{"compound": "FeNiSe4", "space_group": "P2_1/c, #14", "method": "r²SCAN", "density of states within about 0.4 eV of the Fermi energy [states/eV per atom]": 0.280, "spin polarization near the Fermi level [%]": -9.82, "highest spin magnetic moment among all atomic sites [Bohr magnetons]": 0.968}
{"compound": "Mg2FeGa3", "space_group": "P63/mmc", "system": "neutral Mg-on-Fe antisite, 36-atom cell", "method": "HSE", "density of states within about 0.4 eV of the Fermi energy [states/eV per atom]": 0.240, "spin polarization near the Fermi level [%]": -7.00, "net spin magnetization integrated over the cell [Bohr magnetons]": 11.06, "highest spin magnetic moment among all atomic sites [Bohr magnetons]": 2.766}
{"compound": "RhSi2", "space_group": "C2/m, #12", "system": "Au_Rh (site 2 of 2), site fraction 1/12", "method": "GGA-PBEsol", "density of states within about 0.4 eV of the Fermi energy [states/eV per atom]": 0.237}
{"compound": "In5GaAs2Sb4", "space_group": "Pm, #6", "system": "neutral As_Sb (site 1 of 4), 24 atoms per supercell", "method": "BEEF-vdW", "density of states within about 0.4 eV of the Fermi energy [states/eV per atom]": 0.499}
{"compound": "SrMg5In2", "space_group": "Immm, #71", "method": "mBEEF", "density of states within about 0.4 eV of the Fermi energy [states/eV per atom]": 0.368}
{"compound": "Pt3Pd7", "space_group": "P-1, #2", "method": "HSE", "density of states within about 0.4 eV of the Fermi energy [states/eV per atom]": 1.213}
{"compound": "Ta3Ti3WCo5", "space_group": "Imm2, #44", "method": "mBEEF", "density of states within about 0.4 eV of the Fermi energy [states/eV per atom]": 0.654, "spin polarization near the Fermi level [%]": 57.45, "highest spin magnetic moment among all atomic sites [Bohr magnetons]": 1.449}
{"compound": "Ru3PtPd2Si3", "space_group": "Pm, #6", "method": "HISS", "density of states within about 0.4 eV of the Fermi energy [states/eV per atom]": 0.399}
{"compound": "HfZr19Ga12O4", "space_group": "Amm2", "method": "r2SCAN+SOC", "density of states within about 0.4 eV of the Fermi energy [states/eV per atom]": 0.546}
{"compound": "BaSc4Al5", "space_group": "P4/mmm, #123", "method": "r²SCAN", "density of states within about 0.4 eV of the Fermi energy [states/eV per atom]": 0.556}
{"compound": "Ti6ZnBi", "space_group": "P-6m2, #187", "method": "HSE", "density of states within about 0.4 eV of the Fermi energy [states/eV per atom]": 0.690}
{"compound": "GeSiC", "space_group": "P1, #1", "method": "HSE", "density of states within about 0.4 eV of the Fermi energy [states/eV per atom]": 0.113}
{"compound": "Mo8Co5Ir3", "space_group": "Fmm2, #42", "method": "GGA-PBEsol", "density of states within about 0.4 eV of the Fermi energy [states/eV per atom]": 0.897, "enthalpy of mixing ΔH_mix from the Pmma end members MoIr and MoCo [meV per atom]": 15.02}
{"compound": "Y2Ir3NiAl4", "space_group": "P-4m2, #115", "system": "neutral Ni_Y, 30 atoms per supercell", "method": "HSE", "density of states within about 0.4 eV of the Fermi energy [states/eV per atom]": 0.383}
{"compound": "Y3GaN", "space_group": "Pm-3m, #221", "system": "neutral V_Ga, 40 atoms per supercell", "method": "r²SCAN", "density of states within about 0.4 eV of the Fermi energy [states/eV per atom]": 0.562}
{"compound": "MnFe6CoB4", "space_group": "Cmm2", "system": "neutral Co-on-Fe antisite (next to 4 B, 1 Co, 7 Fe and 3 Mn), 36-atom cell", "method": "r²SCAN", "density of states within about 0.4 eV of the Fermi energy [states/eV per atom]": 0.480, "spin polarization near the Fermi level [%]": -38.40, "net spin magnetization integrated over the cell [Bohr magnetons]": 53.92, "highest spin magnetic moment among all atomic sites [Bohr magnetons]": 2.855}